Simulation summary

With DFT (PBEsol), we obtain for Cd4O8SiSn (No. 82) a volume of 15 Å³/atom.